## 4H-SiC, beryllium dopant on a silicon site (BeSi), 4H polytype, charge -1, spin 1/2, on the hexagonal site of Si, about Cs symmetry, nucleus: C with 1 Be at 1.83 Å and 3 Si at 1.84 to 1.85 Å, 3.23 Å from the atom with the most spin
PBEsol on HSE06 geometries results
¹³C isotropic hyperfine parameter a_iso: 4.14 MHz
b(¹³C) (where A∥ = a + 2b): 3.57 MHz
net unpaired spin inside the atomic Voronoi polyhedron: 0.033 electrons

## Ga-Zn-O in the amorphous phase (Ga:Zn at. ratio 2:1), O atom (bonded to 2 Ga and 1 Zn; 2.31 Å from the defect) at interstitial H (charge +1; as a hydroxyl; nearest metals Ga at 2.3 Å, Zn at 2.6 Å, Zn at 2.6 Å, Ga at 3.1 Å and Zn at 3.1 Å)
HSE06 on r²SCAN geometries results
remark: such values missed their lab check; a learned potential made the glass
C_Q (e²qQ/h) of ¹⁷O: 4.38 MHz

## BN in F-43m, C on N's site next to interstitial H, charge -1, spin 1/2, about Cs symmetry, nucleus: B with 1 H at 1.39 Å, 2 N at 1.51 Å and 1 C at 1.52 Å, with the most spin
r²SCAN on HSE06 geometries results
remark: this charge is never the stable one
boron-11 quadrupole coupling constant (QCC): -1.19 MHz
net unpaired spin inside the atomic Voronoi polyhedron: 0.349 electrons

## non-crystalline In2O3, In atom (with a share of the trapped electrons; neighbours O at 2.15, 2.20, 2.20, 2.27 and 2.37 Å; nearest metal In at 2.82 Å; 2.1 Å from the defect) at an O vacancy with one H 2.6 Å away (charge -1; as H on metal; the missing O was bonded to 4 In; the metals nearest to the vacant site are In at 1.8 Å, In at 2.1 Å, In at 2.3 Å, In at 3.0 Å and In at 3.9 Å)
LAK on r²SCAN geometries results
remark: such values missed their lab check, which had only other elements; a learned potential made the glass; it may ionize in a larger cell; metals trap two of the electrons, and in HSE06 such forms are almost never as stable as charge +1; the sign means little, as η is near 1
¹¹⁵In nuclear quadrupole coupling constant (C_Q): -90 MHz
η (EFG): 0.86

## hydroxylated α-Al2O3(0001), with 15.3 bridging OH per nm², band of the rock of CH3 bonded to Si (mixed with the bend of OH bonded to two Al; the highest in wavenumber of 3 such; 3 modes per cell) at the reacting site before the step O-SiMe3* + AlMe3 → O-AlMe2* + SiMe4 (earlier: SiMe3(NMe2) binds at O-H and loses NMe2 as HNMe2), 1.4 nm² cell
DFT (PBEsol) results
remark: not checked against measurements
out-of-plane IR intensity per cell: 11 km/mol

## oxidative addition of CH3CH2I to Ir(hfac)(CO) in the gas phase, giving Ir(C2H5)(hfac)I(CO), hfac: hexafluoroacetylacetonate
transition-state theory with Eckart tunneling on ωB97M-V//ωB97X-D3(BJ) results
remark: this method missed its lab check on rates; overstated, as the saddle lies below the reactants; may be far slower at low pressure; backside and radical paths weren't searched
log10 rate constant (cm3 molecule-1 s-1, 100 °C, high-P limit): -9.7
log10 rate constant (cm3 molecule-1 s-1, 200 °C, high-P limit): -9.7
log10 rate constant (cm3 molecule-1 s-1, 300 °C, high-P limit): -10.2
log10 rate constant (cm3 molecule-1 s-1, 400 °C, high-P limit): -10.9

## wet etching of the Si-N bond of SiF2-NH in ring cluster SiF2NH(SiH2NH) (silicon nitride model) by water, associative mechanism, in pure water, 3 extra water molecules treated explicitly
ωB97M-V/C-PCM//B3LYP-D4 results
remark: this method missed its lab check
Gibbs energy change ΔG for forming the prereaction complex from the separated reactants at 25 °C: 27.7 kJ/mol
ΔG‡(TS1) vs. separated reactants (Si–O formation, 25 °C): 29.1 kJ/mol
Gibbs free energy of the first intermediate (adduct) relative to the separated reactants at 25 °C: 28.2 kJ/mol
Gibbs free energy change from the isolated reactants to the second transition state (involving 3 H transfers) at 25 °C: 34.1 kJ/mol
ΔG(separated reactants → adduct Int2) at 25 °C: -70.0 kJ/mol
TS3 free energy vs. free reactants (Si-N bond rupture, 25 °C): -67.8 kJ/mol

## In-Zn-O in the amorphous phase (In:Zn at. ratio 5:1), O atom (bonded to 3 In and 1 Zn; 3.01 Å from the defect) at interstitial H (charge -1; as a hydroxyl; nearest metals In at 2.6 Å, In at 3.0 Å, In at 3.0 Å, In at 3.3 Å and In at 3.3 Å)
LAK on r²SCAN geometries results
remark: such values missed their lab check; a learned potential made the glass; the structure isn't a minimum in HSE06; it may ionize in a larger cell; metals trap two of the electrons, and in HSE06 such forms are almost never as stable as charge +1; includes a lasting rearrangement of the glass
C_Q (e²qQ/h) of ¹⁷O: 1.28 MHz

## a-Si3N4 surface model with NH2 and NH terminations (areal densities of 4.3 and 4.3 nm⁻², respectively), band of the symmetric N-C stretch of CH3 bonded to N (the lower in wavenumber of 2 such; one mode per cell) at the reacting site after the step N-H* + Hf(NMe2)4 → N-Hf(NMe2)3* + HNMe2, supercell cross-section 1.2 nm²
rev-vdW-DF2 results
remark: such values missed their lab check in r2SCAN+rVV10; one small patch, and a learned potential made the glass; the product may have lower forms
harmonic frequency ω: 870 1/cm

## AlCl2 adsorbed on Al/Cu-terminated θ-CuAl2(101)
optB88-vdW//rev-vdW-DF2 results
remark: the same calculation in rev-vdW-DF2 missed its lab check
energy of formation from Al(s), HCl(g) and H2(g): -3.22 eV

## gas-phase dissociative ionization e⁻ + Sc(NMe2)2(OH) → Sc(NMe2)2 + OH⁺ + 2 e⁻
B2GP-PLYP-D3(BJ)//ωB97X-D3(BJ) results
remark: not checked against measurements
thermochemical reaction threshold ΔE(0 K): 18.52 eV

## GaN (wurtzite), Ca content 16.7% and Zr content 16.7% of cation sites, (0001) film, biaxial strain ε = +2%, one quasi-random cation arrangement in a Ga32Ca8Zr8N48 cell
DFT (PBEsol) results
remark: not checked against measurements
c-axis longitudinal speed of sound under open-circuit conditions: 6.21 km s⁻¹